Calculated properties

r2SCAN predicts that HfGe2N4 (space group Pnma) has a calculated minimum direct energy gap of 2.13 eV.

r2SCAN gives 3C-BaRuO3 a formation energy per atom of -2.02 eV/atom.

r2SCAN gives Zn3Ge3N4 (space group P21) an average volume per atom of 12.7 Å³ per atom.

r2SCAN+rVV10 predicts that HoMnPS (space group P-3m1) has a crystal density of 5.43 g cm⁻³ and a decomposition energy ΔE_d (compound minus competing phases) of 112 meV per atom.

r2SCAN+rVV10 gives BiInNbTe5 (space group P-1) an average volume per atom of 33.2 Å³ per atom.

HSE06 gives V2MoO8 (space group C2/m) a calculated band-gap energy of 0.82 eV.

r2SCAN predicts that Hf3FeCo2N (space group Fd-3m) has a maximum local magnetic moment of 2.87 μB, a μ_0M of 0.53 T, an absolute spin polarisation at the Fermi level of 23 % and an energy of the lowest non-ferromagnetic order relative to the ferromagnetic state of 153 meV per magnetic atom.

r2SCAN gives Nb6C (space group C2/m) a crystal density of 8.25 g cm⁻³, a decomposition energy ΔE_d (compound minus competing phases) of 31 meV per atom, a cohesive energy E_c of 6.82 eV/atom and a DOS at the Fermi level of 0.98 per eV per atom.

r2SCAN predicts that LuNi4Sn2 (space group I4/mcm) has a crystal density of 9.76 g cm⁻³, a decomposition energy ΔE_d (compound minus competing phases) of 27 meV per atom, a cohesive energy E_c of 4.56 eV/atom and a DOS at the Fermi level of 0.54 per eV per atom.

r2SCAN gives FePd6 (space group C2/m) an average volume per atom of 14.6 Å³ per atom.

PBEsol+DMFT at 600 K with a fixed double counting, paramagnetic gives AcMnGa3 (space group Pm-3m) (double counting: fixed, bands: pbesol, kelvin: 600) a calculated paramagnetic-phase band gap from dynamical mean-field theory of 0.0 eV, a mass enhancement m*/m from DFT+DMFT of 1.47, a Sommerfeld parameter γ per f.u. in dynamical mean-field theory (DMFT) of 7.2 mJ/(mol K²), a max. long-lived local moment m_z (DMFT, PM phase) of 0.65 μB and a largest unscreened (instantaneous) local moment along one axis within DMFT of 2.15 μB.

a study of an altermagnet's splitting in HSE06 (with r2SCAN's k-mesh correction) gives YCu2O4 (space group C2/c) (remark: from a coarse k-mesh) a HSE06 mean altermagnetic band splitting of 0.036 eV.

r2SCAN predicts that a (100)-oriented HfFe2Si2 surface (space group Pbcm) has a specific surface energy of 2.12 J/m2.

r2SCAN+rVV10 predicts that NiBTe3 (space group P-31m) has a crystal density of 6.81 g cm⁻³, a decomposition energy ΔE_d (compound minus competing phases) of 80 meV per atom, a cohesive energy E_c of 3.81 eV/atom and a DOS at the Fermi level of 0.22 per eV per atom.

r2SCAN predicts that Tb2MgS4 (space group Pca21) (remark: 4f moments left out) has a net magnetization of 0.00 μB/atom.

r2SCAN+rVV10 gives RhSiSe3Cl (space group P21/m) an average volume per atom of 23.8 Å³ per atom.